Tl₂PtCl₄Br₂ (101) [#139], 11.4-Å-thick slab | r2SCAN+SOC (remark: doubtful: it includes the strain energy of another functional's geometry) | surface formation energy: 0.08 J m-2
NiAl3 [Pmmm], Cu substituting for Ni, 1 in 8 | r2SCAN (remark: doubtful) | substitutional energy: 0.82 eV
CaLa₄Y (110) [#123], 10.4-Å-thick slab | r2SCAN+SOC (remark: doubtful: it includes the strain energy of another functional's geometry) | surface formation energy: 0.76 J m-2
Ta₅VSi₂ [#115] | MS1 | ΔE_f: -0.22 eV atom⁻¹